First-principles data

ordered Ga₀.₅Al₀.₅P (space group R3m), neutral antisite Ga on the P sublattice (Ga(P)) (next to 1 Al and 3 Ga), 28-atom cell, from the pure elements | PET-OMat-S (machine-learned potential) | formation energy: 2.8 eV
α-Sr3P2O8 (space group R-3m), neutral P vacancy, 52-atom cell, from the pure elements | SevenNet-0 (machine-learned potential) | formation energy: 12.6 eV
Fe₃AlH (space group Pm3̄m), neutral antisite Al on the Fe sublattice (Al(Fe)), 40-atom cell, from the pure elements | MACE-MPA-0 (machine-learned potential) | formation energy: 0.3 eV
GeBiSb₃Te₇ (space group P3m1), neutral antisite Sb on the Te sublattice (Sb(Te)) (site 7 of 7), 36-atom cell, from the pure elements | rev-vdW-DF2 | formation energy: 0.6 eV
KRbSn₂O₃ (space group R3̄m), neutral Rb vacancy (V(Rb)), 28-atom cell, from the pure elements | PBEsol+D3 (remark: doubtful: it includes the strain energy of another functional's geometry) | formation energy: 3.5 eV
TiReGe (space group P31m), neutral Ge vacancy (V(Ge)) (6-fold site), 27-atom cell, from the pure elements | rSCAN (remark: doubtful: it includes the strain energy of another functional's geometry) | formation energy: 3.4 eV
theta-Al₂O₃, neutral O vacancy (V(O)) (site 2 of 3), 30-atom cell, O-rich | SevenNet-0 (machine-learned potential) | formation energy: 7.1 eV
OsFeNi₆ (space group C2/m), neutral antisite Fe on the Os sublattice (Fe(Os)), 32-atom cell, from the pure elements | DFT (r2SCAN) (remark: doubtful: it includes the strain energy of another functional's geometry) | formation energy: -1.1 eV
Ti₂NbAlC₂ (space group P3m1), neutral antisite Nb on the Ti sublattice (Nb(Ti)) (site 4 of 4), 48-atom cell, from the pure elements | DFT-PBE | formation energy: 0.4 eV
Tl₃ClBr₂ (space group P6̄m2), neutral H interstitial (Hᵢ), under -2.4% of biaxial strain in the (0001) plane (on the ordered crystal's own axes), 24-atom cell, from the pure elements | DFT-PBE | formation energy: 2.0 eV
alpha-GaN, neutral Cu interstitial (Cuᵢ), 36-atom cell, Ga-rich | r2SCAN+D3(BJ) (remark: doubtful: it includes the strain energy of another functional's geometry) | formation energy: 6.2 eV
GeTiO4 (space group Cmmm), neutral O vacancy (next to 1 Ge and 2 Ti), 24-atom cell, from the pure elements | MACE-MPA-0 (machine-learned potential) | formation energy: 4.5 eV
ordered W₀.₅Mo₀.₅O₃ (space group P4mm), neutral antisite W on the Mo sublattice (W(Mo)), 32-atom cell, from the pure elements | PET-OMAD-S (machine-learned potential) | formation energy: -0.9 eV
CaB3C3 (space group R3m), neutral B vacancy, 28-atom cell, from the pure elements | DFT (r2SCAN) | formation energy: 1.3 eV
HfTi2N3 (space group I4/mmm), neutral Hf vacancy, 30-atom cell, from the pure elements | DFT-PBEsol | formation energy: 3.5 eV
LaYSi (space group I4/mmm), neutral interstitial Si (Siᵢ), 30-atom cell, from the pure elements | DFT-PBE (remark: doubtful: it includes the strain energy of another functional's geometry) | formation energy: 0.4 eV